Within r²SCAN, Hf3ZrAl2 (Fmm2) is found to have a density of states at the Fermi energy including spin-orbit interaction of 0.90 per eV per atom and an E_coh with spin-orbit coupling of 5.46 eV atom⁻¹. Within r2SCAN+rVV10, K3CeNp3S8 (R-3m, rhombohedral) is found to have a density of states at the Fermi energy including spin-orbit interaction of 0.58 per eV per atom. Ba2MgPd4Sb3 (P-4m2, tetragonal) was studied in r²SCAN, where its density of states at the Fermi energy including spin-orbit interaction equals 0.48 per eV per atom. Within r²SCAN, Np3Se4 (I-43d, cubic) is found to have a density of states at the Fermi energy including spin-orbit interaction of 0.45 per eV per atom. Within r²SCAN, γ-brass Ir2Zn11 is found to have a density of states at the Fermi energy including spin-orbit interaction of 0.31 per eV per atom and an E_coh with spin-orbit coupling of 2.45 eV atom⁻¹. Within r2SCAN+rVV10, Mg2ZnBi2 (Ibam) is found to have a density of states at the Fermi energy including spin-orbit interaction of 0.23 per eV per atom. CaPtZnGe2 (I-4m2, tetragonal) was studied in r²SCAN, where its density of states at the Fermi energy including spin-orbit interaction equals 0.30 per eV per atom. FeRuIrSi (F-43m, cubic) was studied in r²SCAN, where its density of states at the Fermi energy including spin-orbit interaction equals 0.54 per eV per atom and its E_coh with spin-orbit coupling equals 5.87 eV atom⁻¹. YHfNi2 (P4/mmm, tetragonal) was studied in r²SCAN, where its density of states at the Fermi energy including spin-orbit interaction equals 0.86 per eV per atom and its E_coh with spin-orbit coupling equals 5.20 eV atom⁻¹. Within r2SCAN+rVV10, CaY4Bi5 (Immm, orthorhombic) is found to have a density of states at the Fermi energy including spin-orbit interaction of 0.22 per eV per atom. Within r²SCAN, ThPaNi2As2 (P-3m1, trigonal) is found to have a density of states at the Fermi energy including spin-orbit interaction of 0.74 per eV per atom. Within r²SCAN, LaPt2In7 (I4/mmm, tetragonal) is found to have a density of states at the Fermi energy including spin-orbit interaction of 0.32 per eV per atom. Within r2SCAN+rVV10, Ta2VSe4S2 (R3m, rhombohedral) is found to have a density of states at the Fermi energy including spin-orbit interaction of 0.38 per eV per atom. AuInSn (Pnma, orthorhombic) was studied in r²SCAN, where its density of states at the Fermi energy including spin-orbit interaction equals 0.32 per eV per atom. Within r²SCAN, LaPdAu2 (Cmcm, orthorhombic) is found to have a density of states at the Fermi energy including spin-orbit interaction of 0.34 per eV per atom. Sc5Fe2Te2 (Cmcm, orthorhombic) was studied in r²SCAN, where its density of states at the Fermi energy including spin-orbit interaction equals 0.43 per eV per atom. Within r2SCAN+rVV10, ordered Hf0.2Ti0.8Te2 (P-3m1, trigonal) is found to have a density of states at the Fermi energy including spin-orbit interaction of 0.41 per eV per atom. Within r²SCAN, HfFe4Pt (F-43m, cubic) is found to have a density of states at the Fermi energy including spin-orbit interaction of 0.90 per eV per atom and an E_coh with spin-orbit coupling of 5.23 eV atom⁻¹. Ca2MnPt3Ge4 (P-4m2, tetragonal) was studied in r²SCAN, where its density of states at the Fermi energy including spin-orbit interaction equals 0.41 per eV per atom. Within r²SCAN, NbMnCoIr (Pmmm) is found to have a density of states at the Fermi energy including spin-orbit interaction of 0.46 per eV per atom and an E_coh with spin-orbit coupling of 5.47 eV atom⁻¹. Sr2Au2BiSb (P-6m2, hexagonal) was studied in r2SCAN+rVV10, where its density of states at the Fermi energy including spin-orbit interaction equals 0.04 per eV per atom. Ta4GeC2Sb (P-6m2, hexagonal) was studied in r²SCAN, where its density of states at the Fermi energy including spin-orbit interaction equals 0.40 per eV per atom. V3W2Mo3 (Immm, orthorhombic) was studied in r²SCAN, where its density of states at the Fermi energy including spin-orbit interaction equals 0.48 per eV per atom. BaScPt2Al (I-4m2) was studied in r²SCAN, where its density of states at the Fermi energy including spin-orbit interaction equals 0.64 per eV per atom. Within r²SCAN, V4WRh5 (Pmmm) is found to have a density of states at the Fermi energy including spin-orbit interaction of 0.86 per eV per atom and an E_coh with spin-orbit coupling of 5.58 eV atom⁻¹. Within r²SCAN, Eu5Pt2 (C2/c, monoclinic) is found to have a density of states at the Fermi energy including spin-orbit interaction of 0.92 per eV per atom. Within r²SCAN, Au8Zn5Ga (I-4, tetragonal) is found to have a density of states at the Fermi energy including spin-orbit interaction of 0.29 per eV per atom. ScAu2Ga (P63/mmc, hexagonal) was studied in r²SCAN, where its density of states at the Fermi energy including spin-orbit interaction equals 0.52 per eV per atom. Hf2GaGe3 (Amm2) was studied in r²SCAN, where its density of states at the Fermi energy including spin-orbit interaction equals 0.22 per eV per atom. Hf4Ti2C3Sb3 (C2/c) was studied in r²SCAN, where its density of states at the Fermi energy including spin-orbit interaction equals 0.49 per eV per atom. Au7GaSn2Sb2 (I4/mmm) was studied in r²SCAN, where its density of states at the Fermi energy including spin-orbit interaction equals 0.39 per eV per atom. RhAu5Zn6 (Immm, orthorhombic) was studied in r²SCAN, where its density of states at the Fermi energy including spin-orbit interaction equals 0.33 per eV per atom.